Computed values

Calculations on a (001)-oriented surface of V₂Mo₂C₃ (I4/mmm, #139) with r²SCAN yield a surface energy of 2.0 J/m2. With r²SCAN, we obtain for a (21̄1)-oriented surface of KTlRe₂O₈ (P1̄, #2) a surface energy of 0.2 J/m2. Calculations on a (111)-oriented surface of KBaBi (F4̄3m, #216) with r²SCAN (remark: may be polar) yield a surface energy of 0.3 J/m2. Calculations on a (112̄6)-oriented surface of Sc₂B₂C (R3̄m, #166) with r²SCAN yield a surface energy of 1.9 J/m2. Calculations on a (401̄)-oriented surface of OF (C2, #5) with r²SCAN+rVV10 yield a surface energy of 0.1 J/m2. Calculations on a (011̄2)-oriented surface of ZnSn₄Te₅ (P3m1, #156) with r²SCAN+rVV10 yield a surface energy of 0.4 J/m2. With r²SCAN, we obtain for the (132) surface of ScTc2SiC (Cmcm) a surface energy of 2.1 J/m2. With r²SCAN, we obtain for a (100)-oriented surface of MgCuSb (I4̄c2, #120) (remark: may be polar) a surface energy of 0.7 J/m2. With r²SCAN, we obtain for a (210)-oriented surface of pyrochlore Gd₂Sn₂O₇ a surface energy of 1.9 J/m2. With r²SCAN+rVV10, we obtain for the (111) surface of SnTe3 (P4/mmm) a surface energy of 0.3 J/m2. With r²SCAN, we obtain for a (113)-oriented surface of GdFeCoNi₃ (Amm2, #38) a surface energy of 1.9 J/m2. With r²SCAN, we obtain for the (102) surface of AgZn2GaTe4 (I-42m) a surface energy of 0.3 J/m2. With r²SCAN+rVV10, we obtain for a (001)-oriented surface of LaOsGe₃ (I4mm, #107) a surface energy of 1.4 J/m2. Calculations on a (101̄2)-oriented surface of TaC (P6₃/mmc, #194) with GGA-PBEsol yield a surface energy of 3.3 J/m2. In the lab, TaC (phase not stated) shows a mean surface energy of 1.29 J/m² (1373 K). With r²SCAN+rVV10, we obtain for a (101̄1)-oriented surface of Cs₄BeBiSb (R3m, #160) a surface energy of 0.2 J/m2. With r²SCAN, we obtain for the (01-12) surface of V6MnFe3 (R-3m) a surface energy of 2.7 J/m2. Calculations on a (201̄)-oriented surface of Ag₂Ge₂Sb₂Se₅S (P2₁, #4) with r²SCAN yield a surface energy of 0.2 J/m2. With r²SCAN+rVV10, we obtain for a (021)-oriented surface of TlBi₃Te₂I₆ (C2, #5) a surface energy of 0.3 J/m2. Calculations on a (103)-oriented surface of Pb₂TeF₂ (I4/mmm, #139) with r²SCAN yield a surface energy of 0.2 J/m2. With r²SCAN, we obtain for a (112̄3)-oriented surface of Al₇Si₂P₇ (R3m, #160) a surface energy of 1.2 J/m2. With r²SCAN, we obtain for the (11-20) surface of ReB2-type WB2 (P63/mmc) a surface energy of 3.6 J/m2. Calculations on a (111̄)-oriented surface of Al₂Si₂O₇ (C2/c, #15) with r²SCAN yield a surface energy of 1.1 J/m2. Calculations on a (210)-oriented surface of MgCo₂S₄ (Fd3̄m, #227) (non-spin-polarized) with r²SCAN (remark: may be polar) yield a surface energy of 1.1 J/m2. Calculations on a (101)-oriented surface of KZnInSbAs (Pnma, #62) with r²SCAN+rVV10 (remark: may be polar) yield a surface energy of 0.6 J/m2.